DFT results

1. BaSb2O6 (P-31m, no. 162): PW91 lowest zone-center optical phonon frequency (negative if imaginary) 88.74 cm-1
2. Pb3Sn2S2Se3 (R3m, no. 160): MACE-MPA-0 (machine-learned potential) lowest zone-center optical phonon frequency (negative if imaginary) 29.21 cm-1
3. Hf3S4Se2 (P-3m1, no. 164), P-3m1 site ordering, fraction of unlike pairs = 33%: PET-MAD-S 1.6+D3(BJ) (machine-learned potential) lowest zone-center optical phonon frequency (negative if imaginary) 17.25 cm-1
4. Ni3MgO4 (Pm-3n): rigid-ion Morse (force field) lowest zone-center optical phonon frequency (negative if imaginary) -282.6 cm-1
5. SnSi3 (P3m1, no. 156): DFT-LDA lowest zone-center optical phonon frequency (negative if imaginary) 71.47 cm-1
6. PtSn2 (Fm-3m, no. 225), lattice fixed to that of PtAl2: PET-MAD-S 1.6 (machine-learned potential) lowest zone-center optical phonon frequency (negative if imaginary) 235.8 cm-1
7. BaTiF6 (P2/m, no. 10): PET-MAD-S 1.6 (machine-learned potential) lowest zone-center optical phonon frequency (negative if imaginary) -440.1 cm-1
8. Ti5SiC6 (P31m, no. 157): MACE-MPA-0 (machine-learned potential) lowest zone-center optical phonon frequency (negative if imaginary) 174.5 cm-1
9. NiBi2SnO6 (R3, no. 146): SevenNet-0 (machine-learned potential) lowest zone-center optical phonon frequency (negative if imaginary) 76.79 cm-1
10. SnS (P6_3mc, no. 186), lattice fixed to that of PbS: r2SCAN+rVV10 lowest zone-center optical phonon frequency (negative if imaginary) 38.26 cm-1
11. 4H-ZnS, P63mc before relaxation: r²SCAN lowest zone-center optical phonon frequency (negative if imaginary) 56.97 cm-1, ε_∞ (isotropic average) 5.409, polarization-averaged long-wavelength refractive index 2.326, optical anisotropy Δn (n_e − n_o) 0.012 [observed: ZnS (phase not stated): electronic permittivity 5.1 (from n squared), refractive index 2.356 (298 K); ZnS (wurtzite, P63mc): size of the birefringence 0.004 (single crystal, at 1400 nm)]
12. CuAu-ordered InGaP2 (P-4m2, no. 115): GGA-PBEsol lowest zone-center optical phonon frequency (negative if imaginary) 79.00 cm-1
13. KLiTa2O6 (R32, no. 155): MACE-MPA-0 (machine-learned potential) lowest zone-center optical phonon frequency (negative if imaginary) -181.2 cm-1
14. Al2PSb (P-4m2, no. 115), -1.2% strain applied along the [100] axis: PBE+D3 lowest zone-center optical phonon frequency (negative if imaginary) 94.14 cm-1
15. TaSe2, sheet, +2% uniaxial strain in its plane, at right angles to a shortest lattice vector, other dimensions held: GGA-PBE lowest zone-center optical phonon frequency (negative if imaginary) 128.1 cm-1
16. Pb3ZrHf2O9 (Pmm2, no. 25): SevenNet-l3i5 (machine-learned potential) lowest zone-center optical phonon frequency (negative if imaginary) -49.19 cm-1
17. Ga2TeSe (R3m, no. 160), -2.25% biaxial strain parallel to (0001): MACE-MPA-0+D3(BJ) (machine-learned potential) lowest zone-center optical phonon frequency (negative if imaginary) 52.07 cm-1
18. Rb2AgInF6 (Fm-3m): GGA-PBEsol lowest zone-center optical phonon frequency (negative if imaginary) -71.47 cm-1, ε_∞ (isotropic average) 2.579, polarization-averaged long-wavelength refractive index 1.606, optical anisotropy Δn (n_e − n_o) 0.000
19. Sc2MgCdAl2O8 (Pm, no. 6): MACE-MPA-0 (machine-learned potential) lowest zone-center optical phonon frequency (negative if imaginary) 80.92 cm-1
20. TiMoRe2 (Fm-3m, no. 225), -2% biaxial strain parallel to (110): PET-OMat-S (machine-learned potential) lowest zone-center optical phonon frequency (negative if imaginary) 169.8 cm-1
21. HfSe3, ultrathin sheet: r²SCAN lowest zone-center optical phonon frequency (negative if imaginary) 43.26 cm-1
22. LiScZr2O6 (C2/m): MACE-MPA-0 (machine-learned potential) lowest zone-center optical phonon frequency (negative if imaginary) 25.12 cm-1
23. YNbPt2 (Amm2, no. 38): SevenNet-0 (machine-learned potential) lowest zone-center optical phonon frequency (negative if imaginary) 55.33 cm-1
24. wurtzite AlN (P63mc), +3% uniaxial strain along [11-20]: GGA-PBEsol lowest zone-center optical phonon frequency (negative if imaginary) 235.1 cm-1, ε_∞ (isotropic average) 4.600, polarization-averaged long-wavelength refractive index 2.145 [observed: unstrained AlN (P63mc): electronic permittivity 4.6; unstrained AlN (wurtzite, P63mc): refractive index 2.1 (at 555 nm, 300 K)]